Computed values

| Formula | Case | Theory | Remark | Result |
|---|---|---|---|---|
| initially bare amorphous InGaZnO4, then with 6.0 HCl per nm² added | recoil ejection of ZnCl from the surface, kick along the outward normal to the group ZnCl as a whole, which has 1 Zn-O and 2 Zn-Cl bonds to the surface and whose Zn lies 1.76 Å below the highest atom, 1.16 nm² cell at 0 K | PBEsol on r2SCAN geometries | not checked against measurements; a learned potential made the glass | unrelaxed binding energy of ZnCl (cost of removal as a neutral unit, all atoms fixed) 6.15 eV |
| initially bare monoclinic HfO2(-111), then modified (O replaced by 2 Br: 0.8 per nm²) | recoil ejection of HfBr2 from the surface, kick along the outward normal to the group HfBr2 as a whole with ligands that it shared with its neighbours, which has 5 Hf-O and 3 Br-Hf bonds to the surface and whose Hf lies 1.98 Å below the highest atom, 1.31 nm² cell at 0 K | r2SCAN+rVV10 on r2SCAN geometries | not checked against measurements | unrelaxed binding energy of HfBr2 (cost of removal as a neutral unit, all atoms fixed) 20.12 eV |
| hydrogen-terminated Si0.5Ge0.5 (100)-(2×1) with singly capped dimer atoms, modified by adding 0.8 × 10¹⁴ cm⁻² of HCl | recoil ejection of H from the surface, kick along the outward normal to the H atom, which has 1 H-Ge bond to the surface and lies 0.41 Å below the highest atom, 1.22 nm² cell at 0 K | RPBE on r2SCAN geometries | not checked against measurements | energy cost of removing a neutral hydrogen atom with all atomic positions fixed 2.97 eV |